Simulation summary

Crystal  Symmetry  Case  Method  Remark  Local Arrhenius slope −k_B ∂ln D/∂(1/T) at 300 °C for net-transport, non-tracer D of Ta along c [eV]  Base-10 logarithm of the net-transport diffusion coefficient of tantalum along [001], as distinct from its tracer value, in cm²/s at 100 °C  Base-10 logarithm of the net-transport diffusion coefficient of tantalum along [001], as distinct from its tracer value, in cm²/s at 300 °C  Base-10 logarithm of the net-transport diffusion coefficient of tantalum along [001], as distinct from its tracer value, in cm²/s at 400 °C  D_0 of Ta for net transport (not tracer), ∥ c [cm²/s]  V_a of D_Ta parallel to the c-axis (net-transport diffusivity, not tracer) [atomic volumes]
Al3Ta (tantalum trialuminide)  #139  stoichiometric crystal, D022 structure  r²SCAN + transition-state theory with r²SCAN vibrations  this method missed its lab check on diffusion in compounds; a lower path may exist  4.67  -63.1  -41.0  -34.9  1  1.62